Compound & Symmetry & Case & Method & Remark & Result \\
\hline
tetragonal AgBS2 & I-42d & wavelength: 355, thickness: 2000, diameter: 80, bias: 5, gap: HSE06, bands: semilocal & a photodiode's simulation (drift-diffusion, with HSE06's gap and AMSET on r2SCAN's bands) & - & photodiode bandwidth 3.98 GHz; quantum efficiency at 355 nm 57 %; bandwidth-efficiency product 2.25 GHz; saturation current density 588.0 A/cm² \\
orthorhombic GaBiYSbO7 & Ima2 & wavelength: 248, thickness: 2000, diameter: 50, bias: 3, gap: HSE06, bands: semilocal & a photodiode's simulation (drift-diffusion, with HSE06's gap and AMSET on r2SCAN's bands) & - & photodiode bandwidth 1.62 GHz; quantum efficiency at 248 nm 100 %; bandwidth-efficiency product 1.62 GHz; saturation current density 213.1 A/cm² \\
HgZn2Te3 & Imm2 & wavelength: 670, thickness: 2500, diameter: 30, bias: 5, gap: HSE06, bands: semilocal & a photodiode's simulation (drift-diffusion, with HSE06's gap and AMSET on r2SCAN's bands) & - & photodiode bandwidth 17.57 GHz; quantum efficiency at 670 nm 100 %; bandwidth-efficiency product 17.57 GHz; saturation current density 1607.6 A/cm² \\
WZ GaAs & - & wavelength: 850, thickness: 600, diameter: 5, bias: 1.2, gap: HSE06, bands: hse06 & a photodiode's simulation (drift-diffusion, with HSE06's gap and carriers and r2SCAN's spectrum) & - & photodiode bandwidth 90.04 GHz; quantum efficiency at 850 nm 60 %; bandwidth-efficiency product 54.30 GHz; saturation current density 33971.1 A/cm² \\
rock-salt BaSe & Fm-3m & wavelength: 355, thickness: 2000, diameter: 80, bias: 5, gap: HSE06, bands: semilocal & a photodiode's simulation (drift-diffusion, with HSE06's gap and AMSET on r2SCAN's bands) & - & photodiode bandwidth 1.64 GHz; quantum efficiency at 355 nm 100 %; bandwidth-efficiency product 1.64 GHz; saturation current density 129.7 A/cm² \\
monoclinic In2SbSe2 & C2/m & wavelength: 980, thickness: 1000, diameter: 20, bias: 1, gap: HSE06, bands: hse06 & a photodiode's simulation (drift-diffusion, with HSE06's gap and carriers and r2SCAN+rVV10's spectrum) & for evenly absorbed light, since the calculation absorbs none & photodiode bandwidth 1.98 GHz; saturation current density 310.5 A/cm² \\
tetragonal ZnMgTe2 & I-42d & wavelength: 355, thickness: 2000, diameter: 80, bias: 5, gap: HSE06, bands: semilocal, shift: 0.91 & a photodiode's simulation (drift-diffusion from r2SCAN+rVV10 and HSE06, with an input set by hand) & with an input set by hand & photodiode bandwidth 6.33 GHz; quantum efficiency at 355 nm 87 %; bandwidth-efficiency product 5.52 GHz; saturation current density 853.9 A/cm² \\
ZnBeO2 & Pna21 & wavelength: 193, thickness: 1200, diameter: 40, bias: 3, gap: HSE06, bands: semilocal & a photodiode's simulation (drift-diffusion, with HSE06's gap and AMSET on r2SCAN's bands) & - & photodiode bandwidth 19.68 GHz; quantum efficiency at 193 nm 100 %; bandwidth-efficiency product 19.68 GHz; saturation current density 1979.9 A/cm² \\
tetragonal ZnMgGe2As4 & I-4 & wavelength: 630, thickness: 500, diameter: 5, bias: 0, gap: HSE06, bands: semilocal & a photodiode's simulation (drift-diffusion, with HSE06's gap and AMSET on r2SCAN's bands) & - & photodiode bandwidth 135.80 GHz; quantum efficiency at 630 nm 98 %; bandwidth-efficiency product 132.62 GHz; saturation current density 22115.8 A/cm² \\
rhombohedral CdHg3Br8 & R-3m & wavelength: 355, thickness: 2000, diameter: 50, bias: 3, gap: HSE06, bands: semilocal & a photodiode's simulation (drift-diffusion, with HSE06's gap and AMSET on r2SCAN's bands) & - & photodiode bandwidth 1.57 GHz; quantum efficiency at 355 nm 100 %; bandwidth-efficiency product 1.57 GHz; saturation current density 109.6 A/cm² \\
tetragonal Zn6Ge5SiAs12 & I-4 & - & a photodiode's simulation (drift-diffusion, with HSE06's gap and AMSET on r2SCAN's bands) & - & photodiode bandwidth 164.45 GHz; bandwidth-efficiency product 164.20 GHz; saturation current density 19678.9 A/cm²; quantum efficiency at 630 nm 100 % \\
orthorhombic Al2GaN3 & Pnnm & wavelength: 193, thickness: 2000, diameter: 80, bias: 5, gap: HSE06, bands: semilocal & a photodiode's simulation (drift-diffusion, with HSE06's gap and AMSET on r2SCAN's bands) & - & photodiode bandwidth 14.40 GHz; quantum efficiency at 193 nm 100 %; bandwidth-efficiency product 14.40 GHz; saturation current density 1583.9 A/cm² \\
cubic In2CdS4 & - & wavelength: 355, thickness: 2000, diameter: 50, bias: 3, gap: HSE06, bands: semilocal & a photodiode's simulation (drift-diffusion, with HSE06's gap and AMSET on r2SCAN's bands) & - & photodiode bandwidth 10.87 GHz; quantum efficiency at 355 nm 100 %; bandwidth-efficiency product 10.87 GHz; saturation current density 650.3 A/cm² \\
In3AsP2 & Imm2 & wavelength: 670, thickness: 2000, diameter: 20, bias: 3, gap: HSE06, bands: semilocal, electron mobility: 15000 & a photodiode's simulation (drift-diffusion from r2SCAN and HSE06, with an input set by hand) & with an input set by hand & photodiode bandwidth 53.68 GHz; quantum efficiency at 670 nm 100 %; bandwidth-efficiency product 53.68 GHz; saturation current density 6028.1 A/cm² \\
tetragonal Ga2ZnSiAs4 & I-42m & wavelength: 681, thickness: 600, diameter: 5, bias: 1.2, gap: HSE06, bands: hse06 & a photodiode's simulation (drift-diffusion, with HSE06's gap and carriers and r2SCAN's spectrum) & - & photodiode bandwidth 79.68 GHz; quantum efficiency at 681 nm 67 %; bandwidth-efficiency product 53.74 GHz; saturation current density 39518.7 A/cm² \\
monoclinic Ga5P3Se3 & Pc & - & a photodiode's simulation (drift-diffusion, with HSE06's gap and AMSET on r2SCAN's bands) & - & photodiode bandwidth 31.25 GHz; bandwidth-efficiency product 27.02 GHz; saturation current density 6962.5 A/cm²; quantum efficiency at 430 nm 86 % \\
monoclinic Ga6GeAs4Se5 & C2 & wavelength: 580, thickness: 500, diameter: 5, bias: 0, gap: HSE06, bands: semilocal, shift: -0.2 & a photodiode's simulation (drift-diffusion from r2SCAN+rVV10 and HSE06, with an input set by hand) & with an input set by hand & photodiode bandwidth 39.13 GHz; quantum efficiency at 580 nm 99 %; bandwidth-efficiency product 38.75 GHz; saturation current density 5112.6 A/cm² \\
La3Ga5O12 & Pm & - & a photodiode's simulation (drift-diffusion, with HSE06's gap and AMSET on r2SCAN's bands) & - & photodiode bandwidth 10.94 GHz; bandwidth-efficiency product 10.94 GHz; saturation current density 2603.5 A/cm²; quantum efficiency at 213 nm 100 % \\
AlSiCN & Pmn21 & wavelength: 248, thickness: 2000, diameter: 50, bias: 3, gap: HSE06, bands: semilocal & a photodiode's simulation (drift-diffusion, with HSE06's gap and AMSET on r2SCAN's bands) & - & photodiode bandwidth 19.13 GHz; quantum efficiency at 248 nm 63 %; bandwidth-efficiency product 12.07 GHz; saturation current density 2218.1 A/cm² \\
rhombohedral KBO2 & R-3c & wavelength: 193, thickness: 1200, diameter: 40, bias: 3, gap: HSE06, bands: semilocal & a photodiode's simulation (drift-diffusion, with HSE06's gap and AMSET on r2SCAN's bands) & - & photodiode bandwidth 0.31 GHz; quantum efficiency at 193 nm 12 %; bandwidth-efficiency product 0.04 GHz; saturation current density 74.1 A/cm² \\
rhombohedral PbTl6Br8 & R-3 & - & a photodiode's simulation (drift-diffusion, with HSE06's gap and AMSET on r2SCAN's bands) & - & photodiode bandwidth 0.29 GHz; bandwidth-efficiency product 0.29 GHz; saturation current density 44.7 A/cm²; quantum efficiency at 266 nm 100 % \\
monoclinic SnGeSeS & P2_1/m & wavelength: 670, thickness: 2500, diameter: 30, bias: 5, gap: HSE06, bands: semilocal, shift: 0.36 & a photodiode's simulation (drift-diffusion from r2SCAN+rVV10 and HSE06, with an input set by hand) & with an input set by hand & photodiode bandwidth 5.27 GHz; quantum efficiency at 670 nm 75 %; bandwidth-efficiency product 3.94 GHz; saturation current density 1739.6 A/cm² \\
orthorhombic IrBeSbSe2 & Pca2_1 & wavelength: 430, thickness: 500, diameter: 20, bias: 1.2, gap: HSE06, bands: semilocal & a photodiode's simulation (drift-diffusion, with HSE06's gap and AMSET on r2SCAN's bands) & - & photodiode bandwidth 28.07 GHz; quantum efficiency at 430 nm 100 %; bandwidth-efficiency product 28.07 GHz; saturation current density 5537.4 A/cm² \\
CsGeCl3 & I-43m & wavelength: 430, thickness: 500, diameter: 20, bias: 1.2, gap: HSE06, bands: semilocal & a photodiode's simulation (drift-diffusion, with HSE06's gap and AMSET on r2SCAN's bands) & - & photodiode bandwidth 21.22 GHz; quantum efficiency at 430 nm 98 %; bandwidth-efficiency product 20.89 GHz; saturation current density 4084.5 A/cm² \\